bare Mo(110), reaction Mo(C6H6)2 → C12H11Mo* + H* (by C-H scission) at a full inhibitor layer of aniline (bound by aniline → C6H6N* + ½ H2; 2.6 per nm²), 1.54 nm² cell, gas at 10 Pa by transition-state theory on r2SCAN+rVV10 (remark: not checked against measurements; a structure isn't fully relaxed; an unconfirmed saddle; the inhibitors move aside, over an unknown barrier; with estimated vibrations) => log10 of the reactive sticking coefficient at 250 °C -16.8
bare W(110), reaction MoCl5 → MoCl4* + Cl* at a full inhibitor layer of hexanethiol (bound by HexSH → C6H13S* + ½ H2; 6.1 per nm²), 1.48 nm² cell, gas at 10 Pa by transition-state theory on r2SCAN+rVV10 (remark: not checked against measurements; each molecule is taken to wait as the bound ion; from a constrained structure, not a true saddle; the inhibitors move aside, over an unknown barrier; the top may be a constrained point on the way into the layer; with estimated vibrations) => log10 of the reactive sticking coefficient at 400 °C -21.7